Calculated properties

Within RPBE//rev-vdW-DF2, C2H5 adsorbed on Ru(0001) precovered with 1.9 chd per nm² (1.59 nm² cell, chd: 1,3-cyclohexadiene) (remark: the same calculation in rev-vdW-DF2 missed its lab check on clean surfaces; the clean surface's cell may differ in width) is found to have an adsorption energy difference from the bare surface (positive if weaker) of 0.32 eV.

Within RPBE//rev-vdW-DF2, SiH4 adsorbed on Ru/Si-terminated CsCl-type RuSi(110) precovered with 13.4 O per nm² (0.97 nm² cell) (remark: the same calculation in rev-vdW-DF2 missed its lab check on clean surfaces; the surface itself rearranges; the layer rearranges into a lower form than its reference; it may split as it lands; an adsorbed state may be short-lived; may include a further rebuilding of the surface; it binds differently on the clean surface) is found to have an adsorption energy difference from the bare surface (positive if weaker) of 1.09 eV.

SiH3N(CH3)2 adsorbed on Co/Si-terminated CoSi(100) precovered with 0.6 iPr-dad per nm² (1.56 nm² cell, iPr-dad: 1,4-diisopropyl-1,4-diazabutadiene) was studied in r2SCAN+rVV10//rev-vdW-DF2 (remark: the same calculation in rev-vdW-DF2 missed its lab check on clean surfaces; it may split as it lands; an adsorbed state may be short-lived; the slab's lower magnetic state isn't used; the clean surface's cell may differ in width), where its adsorption energy difference from the bare surface (positive if weaker) equals 0.04 eV.

AlH(CH3)2 on Al/Ir-terminated IrAl(110) with 7.8 preadsorbed Cl atoms/nm² (A = 1.02 nm²) was studied in rev-vdW-DF2 (remark: this method missed its lab check on clean surfaces; an adsorbed state may be short-lived; it may split as it lands; a bond is so stretched that an adsorbate may be little more than its pieces; it binds differently on the clean surface), where its adsorption energy difference from the bare surface (positive if weaker) equals 1.19 eV.